Calculated properties

Crystal	System	Theory	Remark	Result
a-HfO2 with an OH site density of 6.7 sites/nm²	H2O adsorbed on a full inhibitor layer of 2,2,6,6-tetramethyl-3,5-heptanedione (enol) (bound by Hthd + OH* → C11H19O2* + H2O; 1.7 per nm²), 1.19 nm² supercell	ωB97M-V//r2SCAN+rVV10	r2SCAN+rVV10 missed its lab check on layers' densities and losses; one patch of a glass that a learned potential made	non-dissociative adsorption energy (negative if bound) -1.16 eV
pristine (100) surface of TiN	reaction [C8H18O3P]* + Mo(CO)6 → [C8H18O3P]Mo(CO)5* + CO at a full inhibitor layer of octylphosphonic acid (bound by OctPO3H2 → PC8H18O3* + ½ H2; 5.0 per nm²), 1.78 nm² supercell	rev-vdW-DF2//r2SCAN+rVV10	not checked against measurements; from a constrained structure, not a true saddle	ΔE‡ relative to the separated reactants 3.81 eV
bare W(110)	reaction C4H12NSi* → CH3* + C3H9NSi* at a full inhibitor layer of bis(dimethylamino)dimethylsilane (bound by SiMe2(NMe2)2 → SiC4H12N* + C2H6N*; 1.3 per nm²), 1.48 nm² cell	transition-state theory on r2SCAN+rVV10	this method missed its lab check on layers' densities and losses; with estimated vibrations	Arrhenius activation energy for the forward reaction (250 °C) 0.73 eV; decadic logarithm of the prefactor k0 (in s⁻¹) for the forward step at 250 °C 12.9; log10[k₊ (s⁻¹)] for the forward reaction at 250 °C 5.9; log10 of forward reaction events per site per second at 250 °C, disregarding the reverse reaction 5.9
a-SiO2 with an OH site density of 4.1 sites/nm²	MoCl5 adsorbed on a full inhibitor layer of benzoic acid (bound by PhCOOH + OH* → C7H5O2* + H2O; 3.4 per nm²), 1.45 nm² supercell	optB88-vdW//r2SCAN+rVV10	not checked against measurements; one patch of a glass that a learned potential made; the slab has a lower form	non-dissociative adsorption energy (negative if bound) -0.88 eV